Computed values

Task: estimate the PBEsol result for Ta3NbC2N2 [P-6m2].
Answer: formation energy per atom -0.80 eV atom⁻¹

Q: What does vdW-DF-cx give for Ca2LaY [P4mm] (remark: doubtful: it includes the strain energy of another functional's geometry)?
A: The formation energy per atom is 0.06 eV atom⁻¹.

Task: estimate the PET-OMat-S (machine-learned potential) result for Nb4Co2Ag [Cmmm].
Answer: formation energy per atom 0.09 eV atom⁻¹

Q: What does LDA give for MgCdSSe [Cm] (remark: doubtful: it includes the strain energy of another functional's geometry)?
A: The formation energy per atom is -0.94 eV atom⁻¹.

Task: estimate the WC result for CdHg2Se3 [Cc] (remark: doubtful: it includes the strain energy of another functional's geometry).
Answer: formation energy per atom -0.33 eV atom⁻¹

Q: What does r2SCAN+rVV10 give for ordered Hf0.25Ti0.75Si [Pmc2_1]?
A: The formation energy per atom is -0.82 eV atom⁻¹.

Q: What does r²SCAN give for TaVGe [P-62m]?
A: The formation energy per atom is -0.43 eV atom⁻¹.

Task: estimate the PET-MAD-S 1.6 (machine-learned potential) result for NbAuAl [I4mm].
Answer: formation energy per atom -0.32 eV atom⁻¹

Task: estimate the WC result for CsRb3Sc4S8 [R3m] (remark: doubtful: it includes the strain energy of another functional's geometry).
Answer: formation energy per atom -1.96 eV atom⁻¹

Q: What does PET-MAD-S 1.6+D3(BJ) (machine-learned potential) give for Pb2HgS2I2 [C2/m]?
A: The formation energy per atom is -0.74 eV atom⁻¹.

Q: What does PBEsol give for V4Mo5 [I4/mmm]?
A: The formation energy per atom is -0.12 eV atom⁻¹.

Q: What does HSE06+D3(BJ) give for TiZr2TaSe8 [P2/m]?
A: The formation energy per atom is -1.29 eV atom⁻¹.

Task: estimate the HSE06 result for BaScAuTe3 [P2_1/m].
Answer: formation energy per atom -1.33 eV atom⁻¹

Task: estimate the r²SCAN result for Fe4CoAl [P4/mmm].
Answer: formation energy per atom -0.14 eV atom⁻¹

Task: estimate the PBEsol result for Sr5CaO6 [C2/m].
Answer: formation energy per atom -2.83 eV atom⁻¹

Task: estimate the MACE-MPA-0+D3(BJ) (machine-learned potential) result for Zr2O2TeS [Imma].
Answer: formation energy per atom -2.40 eV atom⁻¹

Q: What does SG4 give for Cu5Zn6 [Immm] (remark: doubtful: it includes the strain energy of another functional's geometry)?
A: The formation energy per atom is -0.07 eV atom⁻¹.

Task: estimate the PBEsol result for BaNiSi [P4/nmm].
Answer: formation energy per atom -0.53 eV atom⁻¹

Task: estimate the PET-OMAD-S (machine-learned potential) result for Li2SrAsH [Cmcm].
Answer: formation energy per atom -0.78 eV atom⁻¹

Task: estimate the LDA result for Ba2Mg6Ge3 [P-62m] (remark: doubtful: it includes the strain energy of another functional's geometry).
Answer: formation energy per atom -0.37 eV atom⁻¹

Q: What does LDA give for Sc6AlN7 [Immm] (remark: doubtful: it includes the strain energy of another functional's geometry)?
A: The formation energy per atom is -2.42 eV atom⁻¹.

Task: estimate the r2SCAN+SOC result for PtAu3 [I4/mmm] (remark: doubtful: it includes the strain energy of another functional's geometry).
Answer: formation energy per atom 0.02 eV atom⁻¹

Task: estimate the r²SCAN result for LaAl3S6 [R3].
Answer: formation energy per atom -1.44 eV atom⁻¹

Task: estimate the MACE-MPA-0 (machine-learned potential) result for Cu2ZnIn2S5 [Cm].
Answer: formation energy per atom -0.55 eV atom⁻¹

Task: estimate the HSE06 result for In5P2As2Sb [Cm].
Answer: formation energy per atom -0.30 eV atom⁻¹

Task: estimate the PET-OMat-S+D3(BJ) (machine-learned potential) result for LiCN [Pnma].
Answer: formation energy per atom -0.33 eV atom⁻¹
Experimentally, it has a formation enthalpy of -121 kJ/mol, or -0.418 eV/atom.

Task: estimate the SOGGA result for Mg2LaPt [Cmcm].
Answer: formation energy per atom -0.63 eV atom⁻¹

Task: estimate the r2SCAN+rVV10 result for HfFe5B2 [Immm] (remark: doubtful: it includes the strain energy of another functional's geometry).
Answer: formation energy per atom -0.30 eV atom⁻¹

Task: estimate the PET-OMat-S (machine-learned potential) result for a two-dimensional (2D) nanosheet of Ca2HgI4 [R-3m] (1L) (remark: doubtful: it includes the strain energy of another functional's geometry).
Answer: formation energy per atom -1.49 eV atom⁻¹

Q: What does PET-OMat-S (machine-learned potential) give for Co3CuAl [P2/m]?
A: The formation energy per atom is 0.02 eV atom⁻¹.

Q: What does r2SCAN+rVV10 give for MnNiS4 [C2/m] (remark: doubtful: it includes the strain energy of another functional's geometry)?
A: The formation energy per atom is -0.59 eV atom⁻¹.

Q: What does PBEsol give for Ti2CoGa3 [P63/mmc]?
A: The formation energy per atom is -0.46 eV atom⁻¹.